transition-state theory on rev-vdW-DF2//r²SCAN+rVV10 gives tricarbonyl(1,3-cyclohexadiene)ruthenium adsorbed on a full inhibitor layer of acetylacetone (enol) (bound by Hacac + NH2* → C5H7O2* + NH3; 3.4 per nm²), less one molecule per cell, on non-crystalline Si3N4 with 4.3 surface NH2 and 4.3 surface NH per square nanometer (simulation cell cross-section 1.16 nm²) (remark: not checked against measurements; one patch of a glass that a learned potential made; the slab has a lower form; with estimated vibrations) a Arrhenius activation energy of molecular desorption (250 °C) of 0.57 eV, a log10 of the rate constant of molecular desorption in s⁻¹ (150 °C) of 11.3 and a log10 of the rate constant of molecular desorption in s⁻¹ (250 °C) of 12.6.
transition-state theory on r²SCAN+rVV10 gives 1,3-dimethylimidazol-2-ylidene adsorbed on bare W(110) slab (simulation cell cross-section 1.13 nm²) a Arrhenius activation energy of molecular desorption (250 °C) of 4.07 eV, a log10 of the prefactor of molecular desorption in s⁻¹ (250 °C) of 19.4, a log10 of the rate constant of molecular desorption in s⁻¹ (150 °C) of -29.2, a log10 of the rate constant of molecular desorption in s⁻¹ (250 °C) of -19.9, a log10 of the rate constant of molecular desorption in s⁻¹ (350 °C) of -13.6 and a log10 of the rate constant of molecular desorption in s⁻¹ (450 °C) of -9.1.
transition-state theory on optB88-vdW//r²SCAN+rVV10 gives dichlorobis(cyclopentadienyl)hafnium adsorbed on a full inhibitor layer of acetic acid (bound by AcOH + OH* → C2H3O2* + H2O; 3.4 per nm²) on a-SiO2 (4.1 OH/nm²) (simulation cell cross-section 1.45 nm²) (remark: not checked against measurements; one patch of a glass that a learned potential made; the slab has a lower form; with estimated vibrations) a Arrhenius activation energy of molecular desorption (250 °C) of 1.05 eV, a log10 of the rate constant of molecular desorption in s⁻¹ (150 °C) of 5.1, a log10 of the rate constant of molecular desorption in s⁻¹ (250 °C) of 7.5 and a log10 of the rate constant of molecular desorption in s⁻¹ (350 °C) of 9.1.
transition-state theory on rev-vdW-DF2//r²SCAN+rVV10 gives methoxo(methyl)bis(methylcyclopentadienyl)hafnium adsorbed on a full inhibitor layer of butanal (bound by butanal → C4H7O* + ½ H2; 3.8 per nm²), less one molecule per cell, on bare Ru(0001) (1.57 nm² cell) (remark: not checked against measurements; with estimated vibrations) a Arrhenius activation energy of molecular desorption (250 °C) of 0.80 eV, a log10 of the rate constant of molecular desorption in s⁻¹ (150 °C) of 9.1, a log10 of the rate constant of molecular desorption in s⁻¹ (250 °C) of 11.0 and a log10 of the rate constant of molecular desorption in s⁻¹ (350 °C) of 12.2.
transition-state theory on optB88-vdW//r²SCAN+rVV10 gives MoO2Cl2 adsorbed on a full inhibitor layer of HCOOH (bound by HCOOH + OH* → CHO2* + H2O; 4.5 per nm²) on amorphous Al2O3 with 7.2 OH per nm² (1.11 nm² cell) (remark: not checked against measurements; one patch of a glass that a learned potential made; the slab has a lower form; with estimated vibrations) a Arrhenius activation energy of molecular desorption (400 °C) of 1.04 eV, a log10 of the rate constant of molecular desorption in s⁻¹ (250 °C) of 7.8, a log10 of the rate constant of molecular desorption in s⁻¹ (400 °C) of 10.1 and a log10 of the rate constant of molecular desorption in s⁻¹ (550 °C) of 11.5.